Simulation summary

* K2TaSbO6 [P4/mmm], N substituting for O (next to 1 Sb and 1 Ta), 16.7% N: hybrid DFT (HSE06) (remark: doubtful: the cell's symmetry or starting geometry may have kept it from a lower structure) calculated E_LUMO − E_HOMO 0.000 eV
* Ge1 Si1 [P1], Va_Si× (site 4 of 6), 24-atom cell: DFT-PBEsol calculated E_LUMO − E_HOMO 0.000 eV
* GeBi3SbTe7 [P3m1], As substituting for Te (site 7 of 7), 14.3% As: rev-vdW-DF2 calculated E_LUMO − E_HOMO 0.000 eV
* Ca2AsH [P4/mmm]: HSEsol calculated E_LUMO − E_HOMO 0.117 eV
* InTe [P-6m2], neutral Te vacancy (site 1 of 2), 32-atom cell: rev-vdW-DF2 calculated E_LUMO − E_HOMO 0.027 eV
* cubic SrTiO3 [Pm-3m], Bi substituting for Ti, 1 in 8: DFT (r2SCAN) calculated E_LUMO − E_HOMO 0.000 eV
* CaZn3O4 [Amm2], N substituting for O (next to 2 Ca and 2 Zn), 25% N: WC calculated E_LUMO − E_HOMO 0.000 eV
* trigonal Te [P3221], I substituting for Te, under +1% of biaxial strain in the (0001) plane, 5.56% I: DFT-PBE calculated E_LUMO − E_HOMO 0.000 eV
* Cd1 Hg3 Se4 [P4̄2m], under -0.5% of biaxial strain in the (001) plane: DFT (r2SCAN) calculated E_LUMO − E_HOMO 0.000 eV
* Pb3 S2 Se1 [P1̄], Se_Pb× (next to 5 S and 1 Se), 36-atom cell: hybrid DFT (HSE06) (remark: doubtful) calculated E_LUMO − E_HOMO 0.029 eV, net spin magnetization integrated over the cell 2 Bohr magnetons, maximum local spin moment 0.545 Bohr magnetons
* zinc-blende CdO, Y_Cd, 12.5% Y: DFT-PBE calculated E_LUMO − E_HOMO 0.000 eV
* BiSbSeTe2 [P1], neutral Te-on-Bi antisite (next to 1 Se and 5 Te), 30-atom cell: DFT (LDA) calculated E_LUMO − E_HOMO 0.000 eV
* Sr3CaSi8 [R32], neutral Si interstitial, 24-atom cell: HSEsol calculated E_LUMO − E_HOMO 0.164 eV
* Li2ZnGeO4 [Pc], N substituting for O (site 3 of 4), 6.25% N: HSE06@PBE calculated E_LUMO − E_HOMO 2.480 eV, net spin magnetization integrated over the cell 1 Bohr magnetons, maximum local spin moment 0.278 Bohr magnetons
* Ge1 Mg1 N2 [P3m1], under +2% of biaxial strain in the (0001) plane (on the ordered crystal's own axes): DFT-PBE calculated E_LUMO − E_HOMO 0.057 eV
* Ge3 Si1 [P4̄m2], Va_Ge× (next to 2 Ge and 2 Si), 32-atom cell: DFT (r2SCAN) calculated E_LUMO − E_HOMO 0.000 eV
* F2 H1 In1 [P4/mmm], O_F, 25% O: SCAN calculated E_LUMO − E_HOMO 0.642 eV
* Al2 As3 Ga1 [P3m1], Va_As× (next to 3 Al and 1 Ga), 24-atom cell: HSEsol calculated E_LUMO − E_HOMO 0.000 eV
* Mg2 O5 Zn3 [Cm], Cu_Zn (site 3 of 3), 1 in 9: PBEsol+U calculated E_LUMO − E_HOMO 0.977 eV
* Al1 Sb1 [F4̄3m], Sb_Al×, 54-atom cell: PBE+D4 calculated E_LUMO − E_HOMO 0.169 eV
* cubic SrSi₂, Al_Si, 1 in 16: DFT-PBE calculated E_LUMO − E_HOMO 0.000 eV
* Mo1 S2 Te2 W1 [P3m1], Nb_W, 1 in 4: rev-vdW-DF2 calculated E_LUMO − E_HOMO 0.000 eV
* Ge1 O4 Pb1 [Cmmm]: PW91 calculated E_LUMO − E_HOMO 0.021 eV
* Mo1 S2 Se6 W3 [Cm], Moᵢ×, 24-atom cell: rev-vdW-DF2 calculated E_LUMO − E_HOMO 0.000 eV
* Cd3 Se2 Te2 Zn1 [P3m1]: PBE+D4 calculated E_LUMO − E_HOMO 0.065 eV
* C1 Ge2 Si9 [P3m1], Si_Ge× (site 2 of 2), 48-atom cell: GFN1-xTB (tight binding) calculated E_LUMO − E_HOMO 0.071 eV
* Al3 Ga2 In1 N6 [P1], Va_N× (site 1 of 6), 24-atom cell: hybrid DFT (HSE06) calculated E_LUMO − E_HOMO 0.000 eV
* As5 In6 P1 [C222], P_In× (next to 3 As and 1 P), 24-atom cell: LAK calculated E_LUMO − E_HOMO 0.000 eV
* S1 Se1 Sn1 [P3m1], Cl_Se (site 2 of 3), 1 in 12: PBEsol+D3(BJ) calculated E_LUMO − E_HOMO 0.000 eV
* K2ClBr [R-3m], O substituting for Cl, 1 in 7: HSE06+D3(BJ) calculated E_LUMO − E_HOMO 3.568 eV, net spin magnetization integrated over the cell 1 Bohr magnetons, maximum local spin moment 0.741 Bohr magnetons
* Ga3 In1 S2 Se2 [P3m1], Sb_S (next to 3 Ga), 25% Sb: LDA (VWN) calculated E_LUMO − E_HOMO 0.000 eV
* As3 Ga1 In2 [I4̄m2]: PBE+D3(BJ) calculated E_LUMO − E_HOMO 0.150 eV